crystal & symmetry & case & functional & remark & result \\
\hline
monoclinic PbCO$_{2}$Cl & No. 12 & phosphorus-for-carbon substitution, 1/8 substitution & DFT (LDA) & - & net spin magnetic moment per cell 1 μ_B \\
rhombohedral InAlTe$_{3}$ & No. 160 & tin-for-aluminum substitution, 1/7 substitution & hybrid DFT (HSE06) & doubtful: it includes the strain energy of another functional's geometry & substitutional energy -0.12 eV \\
monoclinic Cs$_{3}$RbAg$_{2}$Bi$_{2}$ & No. 6 & - & hybrid DFT (HSE06) & - & calculated largest eigenvalue gap in the neighborhood of the Fermi level 1.229 eV; calculated gap between the highest occupied and lowest unoccupied levels 1.229 eV \\
tetragonal TiNiGe$_{2}$(101) surface & No. 129 & film 10.1 angstroms in thickness & r2SCAN+rVV10 & - & calculated bandgap energy 0.00 eV \\
cubic PuTe & No. 225 & - & PBEsol+SOC & - & density of states within about 0.2 eV of the Fermi energy 3.395 states/eV per atom; maximum spin magnetic moment on a single atom 5.024 μ_B; largest orbital moment magnitude on any atom 2.272 μ_B \\
CdAlSbS & R3m & - & DFT-PBEsol & - & mean atomic volume 26.8 Å³/atom \\
rhombohedral CoNi$_{2}$CuAl$_{4}$ & No. 166 & neutral aluminum antisite on the nickel site, supercell of 32 atoms & DFT-PBEsol & - & density of states within about 0.4 eV of the Fermi energy 0.383 states/eV per atom \\
IrCo5Ni & I4mm & (100) surface, 6.3 Å film & hybrid DFT (HSE06) & - & calculated bandgap energy 0.00 eV \\